First-principles data

- interstitial O in amorphous In-Ga-Zn oxide (In:Ga:Zn = 1:4:1), at a site where it rests at charge 0 as a peroxide ion, with O bonded to Ga at 1.96 Å, In at 2.28 Å, and O bonded to Ga at 1.97 Å, Ga at 2.11 Å: DD-PBE0 (remark: a learned potential made the glass; not checked against measurements, and a related check on crystals missed; one site in one model) (0/2−) CTL below the CBM 1.51 eV, (0/2−) CTL above the VBM 2.51 eV
- interstitial O in amorphous In-Ga-Zn oxide (In:Ga:Zn = 2:1:1), at a site where it rests at charge 0 as a peroxide ion, with O bonded to Ga at 1.87 Å, In at 2.22 Å, and O bonded to Zn at 2.12 Å, In at 2.13 Å, In at 2.50 Å: HISS (remark: a learned potential made the glass; not checked against measurements, and a related check on crystals missed; one site in one model; includes a lasting rearrangement of the glass) (0/2−) CTL below the CBM 1.47 eV, (0/2−) CTL above the VBM 1.90 eV
- an interstitial O2 molecule in amorphous In-Zn oxide (In:Zn = 1:2), at a site beside a void where it rests at charge 0 as a triplet O2 molecule, with O bonded to no metal, and O bonded to Zn at 2.34 Å, Zn at 2.44 Å: DFT (r2SCAN) (remark: a learned potential made the glass; not checked against measurements, and a related check on crystals missed; one site in one model; in a larger cell the conduction band may take its electrons) (−/2−) CTL below the CBM 0.09 eV
- O interstitial in amorphous In2O3, site optimized at q = 0 to a peroxide unit, with In neighbors 2.21, 2.45 and 2.57 Å from one O and 2.18 and 2.23 Å from the other: hybrid DFT (HSE06) (remark: a learned potential made the glass; not checked against measurements, and a related check on crystals missed; the RPA puts such levels lower in energy; one site in one model) (0/2−) CTL below the CBM 0.42 eV
- substitutional Cl at the O site in low-density amorphous InGaZnO4 (ρ = 5.24 g/cm³), O site originally coordinated by two Ga at 1.82 and 1.89 Å and one Zn at 2.03 Å: DD-PBE0 (remark: a learned potential made the glass; not checked against measurements; one site in one model) (+/−) CTL below the CBM 0.19 eV
- self-trapped-hole peroxide state (q = +2) in a-In-Ga-Zn-O with In:Ga:Zn = 1:3:6, on atoms within a few Å of an O site at the VBM, initial bond lengths O–Ga 1.87 Å and O–Zn 1.94, 1.95, 2.24 Å: hybrid DFT (HSE06) (remark: a learned potential made the glass; not checked against measurements, and a related check on crystals missed; one site in one model) (2+/0) CTL below the CBM 1.88 eV, (2+/0) CTL above the VBM 0.98 eV
- nitrogen incorporated in place of oxygen in an amorphous Ga-Zn-O network (Ga-to-Zn ratio of 1 to 5), at an O site with original Zn–O bond lengths of 1.93, 1.95, 1.95 and 2.02 Å: HISS (remark: a learned potential made the glass; not checked against measurements, and a related check on crystals missed; one site in one model) (+/−) CTL below the CBM 1.74 eV, (+/−) CTL above the VBM 1.64 eV
- self-trapped-hole peroxide state (q = +2) in a-In-Ga-Zn-O with In:Ga:Zn = 1:3:2, on atoms at most a few Å from an O site at the VB maximum, starting bond distances to Ga/Zn/Zn = 1.82/1.91/2.07 Å: HISS (remark: a learned potential made the glass; not checked against measurements, and a related check on crystals missed; one site in one model) (2+/0) CTL below the CBM 2.53 eV, (2+/0) CTL above the VBM 1.31 eV
- interstitial O in amorphous In-Zn oxide (In:Zn = 1:5), at a site where it rests at charge 0 as a peroxide ion, with O bonded to In at 2.19 Å, Zn at 2.32 Å, and O bonded to Zn at 1.99 Å, Zn at 2.02 Å, In at 2.34 Å: HISS (remark: a learned potential made the glass; not checked against measurements, and a related check on crystals missed; a single hole may be bound too weakly; one site in one model; includes a lasting rearrangement of the glass) (0/−) CTL below the CBM 1.54 eV, (0/−) CTL above the VBM 1.39 eV
- self-trapped-hole peroxide state (q = +2) in a-In-Ga-Zn-O with In:Ga:Zn = 2:1:2, arithmetic mean over sites at the VB maximum: DFT (r2SCAN) (remark: a learned potential made the glass; not checked against measurements, and a related check on crystals missed) (2+/0) CTL below the CBM 1.32 eV, (2+/0) CTL above the VBM -0.09 eV
- O interstitial in 4:1:1 (In:Ga:Zn) amorphous In-Ga-Zn oxide, O_a–O_b peroxo species when q = 0, r(O_a–In) = 2.16, 2.18 Å, r(O_b–Zn) = 2.07 Å, r(O_b–In) = 2.32, 2.40 Å: DD-PBE0 (remark: a learned potential made the glass; not checked against measurements, and a related check on crystals missed; a single hole may be bound too weakly; one site in one model) (0/−) CTL below the CBM 0.82 eV, (−/2−) CTL below the CBM 1.68 eV, (0/−) CTL above the VBM 2.30 eV, (−/2−) CTL above the VBM 1.44 eV
- nitrogen incorporated in place of oxygen in an amorphous In-Ga-O network (In-to-Ga ratio of 2 to 1), at an O site with original In–O bond lengths of 2.08, 2.14, 2.15 and 2.40 Å: DD-PBE0 (remark: a learned potential made the glass; not checked against measurements, and a related check on crystals missed; a single hole may be bound too weakly; one site in one model) (+/0) CTL below the CBM 1.56 eV, (0/−) CTL below the CBM 0.93 eV, (+/0) CTL above the VBM 1.76 eV, (0/−) CTL above the VBM 2.38 eV
- an O vacancy in amorphous In-Ga-Zn oxide (In:Ga:Zn = 1:2:1), 171-atom sample no. 8: DFT (r2SCAN) (remark: a learned potential made the glass; not checked against measurements; the RPA puts such levels lower in energy; corrected for the glass's own relaxation) depth of the thermodynamic transition level ε(+2/0) below the CBM, using the most stable site for each charge -0.11 eV
- N on O's site in amorphous In-Zn oxide (In:Zn = 5:1), at an O site originally bonded to In at 2.04 Å, In at 2.11 Å, In at 2.15 Å: hybrid DFT (HSE06) (remark: a learned potential made the glass; not checked against measurements, and a related check on crystals missed; the RPA puts such levels lower in energy; one site in one model) (+/−) CTL below the CBM 0.58 eV
- an O vacancy in amorphous Ga-Zn oxide (Ga:Zn = 5:1), 174-atom sample no. 1: hybrid DFT (HSE06) (remark: a learned potential made the glass; not checked against measurements; the RPA puts such levels lower in energy; corrected for the glass's own relaxation) depth of the thermodynamic transition level ε(+2/0) below the CBM, using the most stable site for each charge 0.25 eV
- interstitial O in amorphous In-Zn oxide (In:Zn = 1:3), at a site where it rests at charge 0 as a peroxide ion, with O bonded to Zn at 1.99 Å, In at 2.20 Å, In at 2.52 Å, and O bonded to Zn at 1.95 Å, In at 2.14 Å: DFT (r2SCAN) (remark: a learned potential made the glass; not checked against measurements, and a related check on crystals missed; the RPA puts such levels lower in energy; one site in one model) (0/2−) CTL below the CBM 0.29 eV